r2SCAN predicts that EuYbSi4N7 [P63mc] has a states at the Fermi level per eV per atom of its element (Eu 5d) of 0.033, a states at the Fermi level per eV per atom of its element (Eu 4f) of 4.13, a states at the Fermi level per eV per atom of its element (Yb 5d) of 0.011, a states at the Fermi level per eV per atom of its element (Yb 4f) of 3.82, a states at the Fermi level per eV per atom of its element (Si 3p) of 0.007 and a states at the Fermi level per eV per atom of its element (N 2p) of 0.049. r2SCAN gives monoclinic ScCrMnC2 [C2/m] a plasma frequency of 2.22 eV, a rms Fermi velocity of 2.61 ×10⁵ m/s, a resistivity times mean free path of 27.9 ×10⁻¹⁶ Ω m², a lowest plasma frequency of 1.20 eV, a highest plasma frequency of 3.29 eV and a resistivity times mean free path along best axis of 12.9 ×10⁻¹⁶ Ω m². r2SCAN gives tetragonal Hf2Pt9Ge [P4/mmm] a nearest neighbours (Hf–Pt) of 2.81 Å, a nearest neighbours (Pt–Ge) of 2.81 Å and a nearest neighbours (Pt–Pt) of 2.81 Å. r2SCAN predicts that monoclinic FeRh3Ir [P21/m] has a plasma frequency of 3.21 eV, a rms Fermi velocity of 2.36 ×10⁵ m/s, a resistivity times mean free path of 12.4 ×10⁻¹⁶ Ω m², a lowest plasma frequency of 3.01 eV, a highest plasma frequency of 3.33 eV and a resistivity times mean free path along best axis of 11.7 ×10⁻¹⁶ Ω m². r2SCAN gives monoclinic Pt2Ag5 [C2/m] a bulk modulus of 138 GPa. r2SCAN gives tetragonal TaNi2Au [I-4m2] an interband ε2 (3 eV) of 30 and an interband ε2 (5 eV) of 6.9. r²SCAN+rVV10 predicts that C7H7CaNO6 [C2/c] has a field gradient Vzz (Ca) of -1.75 ×10²¹ V/m², a field gradient's asymmetry (Ca) of 0.78, a quadrupole coupling size (Ca) of 1.72 MHz, a highest NQR line (Ca) of 0.346 MHz, a field gradient Vzz (N) of -8.83 ×10²¹ V/m² and a field gradient's asymmetry (N) of 0.26. r2SCAN gives HoMnSi [Pnma] a states at the Fermi level of 0.75 per eV per atom. r2SCAN predicts that Hf2TaZn6 [P6/mmm] has a calculated band gap of 0.00 eV. r²SCAN+rVV10 gives orthorhombic Ba3SiBr2 [Immm] a volume of 38.4 Å³/atom. r²SCAN+U predicts that tetragonal Mg30MnFeO32 [P4/mmm] has an other spins edge below the valence band top of 0.98 eV and an other spins edge above the conduction band bottom of 0.03 eV. r²SCAN+rVV10 gives monoclinic C20H8N2S4 [P21/c] a nearest neighbours (C–H) of 1.08 Å, a nearest neighbours (C–N) of 1.33 Å, a nearest neighbours (C–C) of 1.37 Å and a nearest neighbours (C–S) of 1.72 Å. r2SCAN predicts that SrCu2GeS4 [Pmn21] has a quadrupole coupling size (Cu) of 13.6 MHz, a highest NQR line (Cu) of 6.96 MHz, a field gradient Vzz (Ge) of -1.30 ×10²¹ V/m², a field gradient's asymmetry (Ge) of 0.37, a quadrupole coupling size (Ge) of 6.14 MHz and a highest NQR line (Ge) of 1.01 MHz. r2SCAN predicts that Cr3PdP4 [Pm] has a mean Bader charge (Cr) of 0.99 e, a mean Bader charge (Pd) of -0.05 e and a mean Bader charge (P) of -0.73 e. r2SCAN predicts that Ca3Zn7Ga4 [C2/m] has an electrons per atom (filled shells, Zn 3d) of 10, a band centre from the Fermi level (filled shells, Zn 3d) of -7.53 eV, an electrons per atom (filled shells, Ga 4s) of 1.6, a band centre from the Fermi level (filled shells, Ga 4s) of -6.36 eV, an electrons per atom (filled shells, Ga 4p) of 3.4 and a band centre from the Fermi level (filled shells, Ga 4p) of -2.48 eV. r2SCAN predicts that monoclinic La2Pt6Sb [C2/m] has an elastic constant (C44) of 33.1 GPa, an elastic constant (C55) of 42.1 GPa, an elastic constant (C66) of 52.4 GPa, an elastic constant (C15) of 4.7 GPa, an elastic constant (C25) of -10.2 GPa and an elastic constant (C35) of 11.2 GPa. r²SCAN+rVV10 gives rhombohedral Sr3Y3MgTe8 [R-3m] a states at the Fermi level of 0.24 per eV per atom. r2SCAN predicts that Na2Au2P2S6 [C2] has a volume of 22.7 Å³/atom. r2SCAN predicts that Y3Rh2Sn7 [Cmmm] has a permittivity at 633 nm (ε1) of 0.10 and a permittivity at 633 nm (ε2) of 23. r²SCAN+U predicts that 4H-BaCrO3 has an interband ε2 (3 eV) of 0.85 and an interband ε2 (5 eV) of 5.1. r2SCAN predicts that cubic manganese monogermanide [P213] has a formation energy of -0.07 eV/atom. r2SCAN predicts that monoclinic Pa6C5H [C2/m] has an absorption of a small sphere in water (400 to 700 nm) of 14 μm²/μm³ and an absorption of a small sphere in water (700 to 1350 nm) of 5.9 μm²/μm³. r2SCAN predicts that hexagonal Sc3Pt3Zn2 [P63/mcm] has a wavelength (dip in reflectance) of 460 nm and a reflectance (dip in reflectance) of 43 %. r2SCAN predicts that FeB-type YCu [Pnma] has a states at the Fermi level per eV per atom of its element (Y 4d) of 0.81 and a states at the Fermi level per eV per atom of its element (Cu 3d) of 0.061. r2SCAN predicts that orthorhombic Ni2ZrGe [Cmcm] has a unscreened plasma energy of free electrons of 3.82 eV, a least unscreened plasma energy over polarisations of 2.69 eV, a lowest plasmon of 17.61 eV, a plasmonic quality −ε1/ε2 at 633 nm of 0.05, a sunlight absorbed by an opaque piece of 43 % and a daylight through a 10 nm film of 22 %. r2SCAN gives LuCu2O4 [C2/c] a gap slope with pressure of -4.5 meV/GPa, a calculated gap slope with log volume of 0.80 eV, a calculated least direct gap slope with log volume of 0.68 eV, a log moment slope with log volume of 0.19 and a hydrostatic bulk modulus of 179 GPa. r2SCAN gives orthorhombic V2Si [Pnma] a mean interband ε2 from 800 to 2500 nm of 43. r2SCAN predicts that narsarsukite (Na2TiSi4O11) has a bulk over shear modulus of 1.29, a longitudinal sound speed of 6.85 km/s, a transverse sound speed of 4.23 km/s, a mean sound speed of 4.67 km/s, a Debye temperature of 598 K and a minimum lattice thermal conductivity of 1.6 W/(m K). r2SCAN predicts that YScPdAg [P4mm] has a resistivity times mean free path along worst axis of 9.96 ×10⁻¹⁶ Ω m². r2SCAN gives monoclinic YNi3P2 [C2/m] a nearest neighbours (Ni–P) of 2.20 Å and a nearest neighbours (Y–P) of 2.86 Å. r²SCAN+rVV10 shifted to the HSE06 gap predicts that rhombohedral Na2BiInBr6 [R3] has a refractive index at 589 nm (across c) of 2.24 and a refractive index at 589 nm (along c) of 2.25. r2SCAN gives L12 MnPt3 [Pm-3m] a shear modulus of 93.4 GPa, a Young's modulus of 247 GPa, a Poisson ratio of 0.32, a density of 17.8 g/cm³, a hydrostatic bulk modulus of 229 GPa and a universal anisotropy index of 0.41.